First-principles data

According to rev-vdW-DF2//r²SCAN+rVV10, the etch step F2(g) → F (on a further Si and a further Si) + F (on a further Si), with the surface's Si-Si parted (the first reaction of F2 near the Si-O back bond of (*O)2(*SiF)SiF; O inserted in two of its back bonds) on Si(100)-(2×1), with one F on each dimer atom (1.18 nm² cell) (remark: not checked against measurements) has a reactant adsorption energy (negative if bound) of -0.14 eV and an energy change on forming the product from the separated reactants of -5.67 eV.